Compound & Space group & System & Method & Result \\
\hline
wurtzite GaN & - & nearest-neighbor P(N)–As(N) pair, charge +1, spin 1/2, about C1 symmetry, nucleus: Ga with 3 N at 1.92 Å and 1 As at 2.35 Å, 2.35 Å from the atom with the most spin & HSE06 & quadrupole coupling eQVzz/h of ⁶⁹Ga 31.1 MHz; field-gradient asymmetry η 0.10; net spin on the atom (in its Voronoi cell) 0.070 electrons; net s spin on the atom (in its PAW sphere) 0.005 electrons; net p spin on the atom (in its PAW sphere) 0.037 electrons; net d spin on the atom (in its PAW sphere) 0.011 electrons \\
β-Ga2O3 & C2/m, #12 & nearest-neighbor Li(i)–Zn(Ga) pair, charge +2, spin 1, on the Ga site with 4 O at a mean 1.84 Å, about Cs symmetry, nucleus: Ga with 6 O at 1.92 to 2.06 Å, 2.02 Å from the atom with the most spin, mean of 2 alike & r2SCAN on HSE06 geometries & quadrupole coupling eQVzz/h of ⁶⁹Ga 11.8 MHz; net spin on the atom (in its Voronoi cell) -0.006 electrons \\